Sn3NiBa (space group I4mm), (001) plane strained biaxially by +2% by PET-OMAD-S (machine-learned potential) => lowest optical phonon at the zone centre (negative if imaginary) 72.00 cm⁻¹
SnAgCsCl6 (space group P312), strained +2.25% in shear between [11-20] and [1-100] by evGW0@r2SCAN => theoretical band gap 4.99 eV
Pt5In (space group P-62m), +1.6% biaxial strain in the (0001) plane by PET-OMat-S (machine-learned potential) (remark: without LO-TO splitting) => highest zone-center phonon frequency 176 cm-1
NaHF (space group C2/m) by PBEsol+D4 => formation energy -1.77 eV/atom